Simulation summary

1. polar orthorhombic (Pca21) Hf0.5Zr0.5O2 with Sc on 6.25% of the cation sites and compensating vacancies on 1.56% of the O sites, clamped to the polar phase's (111) plane at 0% biaxial strain, in its own lowest orientation, one quasi-random Hf15Zr15Sc2O63 cell: HSE06 on r2SCAN+rVV10 geometries (remark: not checked against measurements) energy above the polar Pca2_1 film -0.3 meV per formula unit
2. LaNi2AsN in Cmcm, r2SCAN cell and atomic positions, with b > c > a: r2SCAN + SOC + Boltzmann transport with a constant mean free path (remark: not checked against measurements) three-axis-averaged transverse orbital Δρ/ρ(0) at Bℓ = 100 T nm (ℓ the mean free path) 2.3 %, three-axis-averaged transverse orbital Δρ/ρ(0) at Bℓ = 1000 T nm (ℓ the mean free path) 53 %, longitudinal orbital MR (three-axis average, field × mean free path = 100 T nm) 0.61 %, longitudinal orbital MR (three-axis average, field × mean free path = 1000 T nm) 12 %